According to optB88-vdW, Ir2ZnGa (I4/mmm) has a density of states N(E) averaged over approximately E_F ± 0.4 eV of 0.288 states/eV per atom.
At the DFT-HSE06 level, Y5ScSe3S3 (Cm) shows a density of states N(E) averaged over approximately E_F ± 0.4 eV of 0.182 states/eV per atom and an enthalpy of mixing ΔH_mix from the R3m end members Sc2SeS and Y2SeS of 18.41 meV per atom.
According to DFT-PBEsol, In2Sb (P63/mmc) has a density of states N(E) averaged over approximately E_F ± 0.4 eV of 0.378 states/eV per atom.
According to DFT-r2SCAN, Ga (R-3m) (at 2 GPa) has a density of states N(E) averaged over approximately E_F ± 0.4 eV of 0.207 states/eV per atom.
At the DFT (LDA) level, La3Zn3SiGe2 (R32) shows a density of states N(E) averaged over approximately E_F ± 0.4 eV of 0.663 states/eV per atom and an enthalpy of mixing ΔH_mix from the P-6m2 end members LaZnSi and LaZnGe of -0.637 meV per atom.
According to DFT-HSE06, MnAl2 (P6/mmm) (remark: not the ground state) has a density of states N(E) averaged over approximately E_F ± 0.4 eV of 0.370 states/eV per atom, a spin polarization P close to the Fermi level of 4.69 %, a highest phonon frequency at q = 0 for the cell used in the calculation of 338.0 cm-1 and a largest on-site spin moment of 4.180 μ_B.
According to r2SCAN+SOC, Li2AgCu2 (I4/mmm) has a density of states N(E) averaged over approximately E_F ± 0.4 eV of 0.278 states/eV per atom.
According to DFT (LDA), paramontroseite VO2 (+5.4% shear strain between [001] and [100]) has a density of states N(E) averaged over approximately E_F ± 0.4 eV of 0.617 states/eV per atom, a spin polarization P close to the Fermi level of 63.46 % and a largest on-site spin moment of 0.984 μ_B.
At the DFT-r2SCAN level, Ca3Y2ScPt6 (C2) shows a density of states N(E) averaged over approximately E_F ± 0.4 eV of 0.448 states/eV per atom, a highest phonon frequency at q = 0 for the cell used in the calculation of 222.3 cm-1 and an enthalpy of mixing ΔH_mix from the Amm2 end members CaYPt2 and CaScPt2 of 3.623 meV per atom.
At the DFT (LDA) level, LaCr2Si2C (P4/mmm) shows a density of states N(E) averaged over approximately E_F ± 0.4 eV of 0.776 states/eV per atom.
At the DFT-HSE06 level, HfNbSi4C6 (Cm) shows a density of states N(E) averaged over approximately E_F ± 0.4 eV of 0.207 states/eV per atom.
According to GFN1-xTB (tight binding), 3R-NbS2 (remark: doubtful: it relaxed to a cell whose proportions differ from the given one's by over 8%) has a density of states N(E) averaged over approximately E_F ± 0.4 eV of 0.991 states/eV per atom and a highest phonon frequency at q = 0 for the cell used in the calculation of 342.7 cm-1.